{"compound": "triclinic Sr3Ru2O9", "space_group": "P-1", "method": "r2SCAN meta-GGA", "bulk modulus [GPa]": 66}
{"compound": "monoclinic RhAl31Bi16Sb16", "space_group": "C2", "method": "r2SCAN+rVV10", "bulk modulus [GPa]": 52}
{"compound": "(061)-oriented orthorhombic Hf2Cu2Ga3 surface", "space_group": "Cmcm", "method": "r2SCAN meta-GGA", "surface energy [J/m²]": 1.74}
{"compound": "orthorhombic Al2ZrO5", "space_group": "Cmcm", "method": "r2SCAN meta-GGA", "energy of formation [eV per atom]": -3.36}
{"compound": "tetragonal CuCd2InS4", "space_group": "I-42m", "method": "r2SCAN meta-GGA", "volume [Å³ per atom]": 23.2}
{"compound": "triclinic CuZn3InS5", "space_group": "P1", "method": "r2SCAN meta-GGA", "volume [Å³ per atom]": 20.2}
{"compound": "orthorhombic NbVP", "space_group": "Pnma", "method": "r2SCAN+rVV10", "elongation of the equilibrium shape": 1.07, "flatness of the equilibrium shape": 1.02, "share of the equilibrium shape on its main form of face [%]": 38, "mean surface energy of the equilibrium shape [J/m²]": 2.423, "formation energy of a 5 nm particle [eV per atom]": -0.745, "sphericity of the equilibrium shape": 0.94}
{"compound": "Zr3AsTe3", "space_group": "Cm", "method": "r2SCAN+rVV10", "mean surface energy of the equilibrium shape [J/m²]": 0.72, "share of the equilibrium shape on its main form of face [%]": 45, "flatness of the equilibrium shape": 1.67, "elongation of the equilibrium shape": 1.04, "sphericity of the equilibrium shape": 0.84, "formation energy of a 5 nm particle [eV per atom]": -0.911}
{"compound": "HgTl2", "space_group": "I4/mmm", "method": "r2SCAN+rVV10", "shear modulus [GPa]": 2, "Young's modulus [GPa]": 7}
{"compound": "triclinic Bi4Cu4W7O29(SO3)", "space_group": "P1", "system": "(1-10) surface plane", "method": "r2SCAN meta-GGA", "remark": "perhaps lowered by a distortion", "surface energy [J/m²]": 0.48}
{"compound": "orthorhombic Rh5Ga2Si", "space_group": "Pbam", "method": "r2SCAN meta-GGA", "density [g/cm³]": 10.51, "energy above competing phases [meV/atom]": -33, "cohesive energy [eV/atom]": 5.35, "states at Fermi level [per eV per atom]": 0.42}
{"compound": "monoclinic Mg3Al2N4", "space_group": "C2/c", "method": "r2SCAN meta-GGA", "density [g/cm³]": 3.13, "energy above competing phases [meV/atom]": 97, "cohesive energy [eV/atom]": 4.64, "experiment": "Mg3Al2N4 (hexagonal): density = 3.05 g/cm³"}
{"compound": "Ni3Pt4", "space_group": "R3", "method": "r2SCAN meta-GGA", "shear modulus [GPa]": 67, "Young's modulus [GPa]": 182}
{"compound": "orthorhombic Ba4As4Se11", "space_group": "Pnnm", "method": "r2SCAN+rVV10", "density [g/cm³]": 5.21, "energy above competing phases [meV/atom]": 12, "cohesive energy [eV/atom]": 3.82}
{"compound": "monoclinic ZnMnGe2O6", "space_group": "C2/c", "method": "r2SCAN+U", "energy of formation [eV per atom]": -1.91}
{"compound": "monoclinic Ag4TeO5", "space_group": "C2/c", "method": "r2SCAN meta-GGA", "net moment [μB per atom]": 0.00}